We ran PBE on rutile hafnia (remark: doubtful: it includes the strain energy of another functional's geometry) and found that its formation energy is -3.53 eV atom⁻¹. Experimentally, HfO2 (monoclinic, P21/c) has a formation enthalpy of -1144.7 kJ/mol (298 K).